Computed values

Formula; Space group; System; Functional; Result
ordered Ta1.5Nb0.5O5; Amm2; +1.6% biaxial strain parallel to (001); DFT-PBEsol; "maximum distance from Ta to its first-shell neighbors 1.997 Å; lattice strain Δd/d0 of the (001) planes -1.097 %"
TaPtAl2; Pmc21; [001] axis strained uniaxially by -2%; DFT-PBEsol; "maximum distance from Ta to its first-shell neighbors 2.898 Å; average strain perpendicular to the loading direction 0.724 %"
LaYTa2O8; P2; +2% biaxial strain in the (010) plane; DFT-PBEsol; "maximum distance from Ta to its first-shell neighbors 2.216 Å; lattice strain Δd/d0 of the (010) planes -1.993 %"
TaNbAsP; Imm2; [010] axis strained uniaxially by +1.6%; DFT (r2SCAN); "maximum distance from Ta to its first-shell neighbors 2.625 Å; average strain perpendicular to the loading direction -0.554 %"
ordered Ta0.5Nb0.5O2; Pmmm; [010] axis strained uniaxially by +2.4%; DFT (r2SCAN); "maximum distance from Ta to its first-shell neighbors 2.105 Å; average strain perpendicular to the loading direction -0.473 %"
Ta2O5; Pbam; +1.2% biaxial strain in the (010) plane; DFT (LDA); "maximum distance from Ta to its first-shell neighbors 2.020 Å; lattice strain Δd/d0 of the (010) planes -0.796 %"
TaNbO5; Pm; +2.4% biaxial strain parallel to (010); DFT-PBE; "maximum distance from Ta to its first-shell neighbors 2.207 Å; lattice strain Δd/d0 of the (010) planes -0.943 %"
Ta2TiVC4; C2/m; [010] axis strained uniaxially by -2.4%; DFT-PBEsol; "maximum distance from Ta to its first-shell neighbors 2.209 Å; average strain perpendicular to the loading direction 0.584 %"
TiTaAl6; Cmmm; -1.5% biaxial strain parallel to (001); DFT (LDA); "maximum distance from Ta to its first-shell neighbors 2.817 Å; lattice strain Δd/d0 of the (001) planes 0.395 %"
TaNbV2O10; Pm; [010] axis strained uniaxially by +1%; DFT-PBE; "maximum distance from Ta to its first-shell neighbors 2.229 Å; average strain perpendicular to the loading direction -0.311 %"
TaNb3AsP3; Cm; +3% biaxial strain in the (001) plane; DFT-PBEsol; "maximum distance from Ta to its first-shell neighbors 2.623 Å; lattice strain Δd/d0 of the (001) planes -2.328 %"
ordered Ta5Ge1.5Si1.5; Fmm2; [001] axis strained uniaxially by +3%; DFT-PBE; "maximum distance from Ta to its first-shell neighbors 3.552 Å; average strain perpendicular to the loading direction -0.750 %"